## (100)-oriented Ba₃Zn₅In₂O₁₁ surface (#216), half a plane of Zn termination above Ba
r²SCAN results
unoccupied surface-state depth (Ec − Ess): 0.21 eV
direction-averaged surface stress (tensile positive): 0.1 N/m

## (001)-oriented Be₂Sn₂As₃P surface (#5), half a plane of P termination above Be
r²SCAN results
unoccupied surface-state depth (Ec − Ess): 0.23 eV
direction-averaged surface stress (tensile positive): 0.7 N/m

## M-type LuTaO4 (C2/c), (11-1) surface, ending in O over Lu
r²SCAN results
unoccupied surface-state depth (Ec − Ess): 0.18 eV
direction-averaged surface stress (tensile positive): 2.7 N/m

## (102)-oriented Ba₂YFe₃O₈ surface (#123), half a plane of FeO termination above Ba
r2SCAN+U results
unoccupied surface-state depth (Ec − Ess): 0.82 eV
direction-averaged surface stress (tensile positive): 1.1 N/m